Simulation summary

Crystal & Space group & System & Theory & Remark & Surface energy σ [J/m^2] \\
\hline
GaSi$_{2}$Se & P3m1 & (0001) face & r²SCAN+rVV10 & - & 0.13 \\
zinc-blende GeSi & - & (111) face & r²SCAN & may be polar & 1.59 \\
intermetallic TiPdPb & Pnma & (001) face & GGA-PBEsol & - & 1.39 \\
Ca3Mg2Cu2Sb4 & P-3m1 & (10-13) surface & r²SCAN & - & 0.65 \\